First-principles data

According to HSE06, a near-interface Ge dangling-bond defect backed by one Ge and two Si at SiO2 on relaxed Si0.5Ge0.5(001) (0.5 Å into the Si0.5Ge0.5 from interface 2, total charge +1, reaction: Ge-H → bare Ge + H in a nearby bond) (remark: one path at one site in one model; this method missed its lab check) has a transition-state total energy relative to the neutral passivated site plus a hole at the Si0.5Ge0.5 valence-band edge of 2.50 eV.